Simulation summary

r2SCAN+rVV10 predicts that a substrate-free ZrO2 film 8 cation layers thick, cut parallel to the (100) plane of the tetragonal P42/nmc crystal (NH3 adsorbed on both surfaces at 3 per 37 Å² each, indexed to lattice parameters 3.6, 3.6 and 5.2 Å) (remark: not checked against measurements) has a mean Bader charge of O bound to 3 cations (at the surface) of -1.32 e, a mean bond length of OH bound to 3 cations (at the surface) of 2.43 Å, a mean Bader charge of OH bound to 3 cations (at the surface) of -0.73 e, a mean bond length of OH bound to 2 cations (at the surface) of 2.30 Å and a mean Bader charge of OH bound to 2 cations (at the surface) of -0.72 e.
r2SCAN+rVV10 gives an unsupported 8-cation-layer HfO2 (-101) slab cleaved from the monoclinic P21/c phase (35 Å² surface cell, 3 HCl added to each of the top and bottom faces) (remark: not checked against measurements) a mean Bader charge of O bound to 3 cations (at the surface) of -1.29 e, a mean bond length of H2O bound to 1 cation (at the surface) of 2.20 Å and a mean Bader charge of H2O bound to 1 cation (at the surface) of 0.05 e.